Calculated properties

We ran LAK on r2SCAN geometries on MgZnO2(Pmc21):Nb_Zn 6.25%, 1.3×10²¹ cm⁻³ (neutral dopants arranged periodically in an ordered alloy, fixed undoped r2SCAN cell, without spin-orbit interaction) (remark: the same calculation in HSE06 missed its lab check) and found that its calculated doping-induced band gap change between the host-like band edges is 0.045 eV. We ran RPBE on r2SCAN+rVV10 geometries on a shorted capacitor of polar (Pca21) Hf0.5Zr0.5O2 (111) between Ir(111) electrodes (6 cation planes thick, ordered alloy, fcc Ir strained to fit the film, abrupt single-domain model, polarization counted from cubic fluorite, with 1 O added for each outermost cation at its top interface) (remark: not checked against measurements; such voltages were far off in lab checks, mostly with the wrong sign) and found that its built-in potential Vbi (n-type Schottky barrier at the top electrode minus that at the bottom, at D = 0) is 0.82 V. We ran HSE on V_O near the m-HfO2(001)/a-SiO2 interface (0.8 Å into the monoclinic HfO2 from interface 2, total charge 0, reaction: among the atoms of the O vacancy + H2, a step that forms Hf-H) (remark: one path at one site in one model; a more direct path may be much lower; the start was held apart, and is no minimum; a doubtful saddle; no saddle lies above both ends; not checked against measurements) and found that its energy barrier from the initial state to the transition state is 0.00 eV. When the Si(OH)-Si bond at a vertex of a ten-atom silicon cage with H caps, as on Si(111), under aqueous H2O2/NH3 oxidation (microsolvated by 3 additional waters, 1 M etchant with its components preassociated, oxidation via a stepwise route) is calculated with ωB97M-V/C-PCM//B3LYP-D4 (remark: this method missed its lab check; the change with temperature is unreliable; rough, as its top isn't a saddle), the log10 of the pseudo-first-order Eyring rate constant per bond in s⁻¹ at 80 °C and 1 mol/L preassociated etchant is 2.0.